Simulation summary

OH(ads) on tetragonal MoSi$_2$(112), Si termination, 1.24 nm² surface supercell by r2SCAN+rVV10//rev-vdW-DF2 (remark: not checked against measurements; the surface itself rearranges) → average formation energy per adsorbate with respect to H$_2$O and H$_2$ gases, 6.5 adsorbates/nm² -1.30 eV, average formation energy per adsorbate with respect to H$_2$O and H$_2$ gases, 9.7 adsorbates/nm² -1.19 eV, average formation energy per adsorbate with respect to H$_2$O and H$_2$ gases, 11.3 adsorbates/nm² -1.14 eV, average formation energy per adsorbate with respect to H$_2$O and H$_2$ gases, 12.9 adsorbates/nm² -1.12 eV
N2O adsorbed on Ru(0001) precovered with 1.3 hfac per nm², 1.59 nm² cell, hfac: hexafluoroacetylacetonate by rev-vdW-DF2 → d(N_ads–Ru_surf), shortest 1.99 angstrom, d(O_ads–Ru_surf), shortest 2.09 angstrom, d(N–N) in the adsorbate 1.38 angstrom, d(N–O) in the adsorbate 1.37 angstrom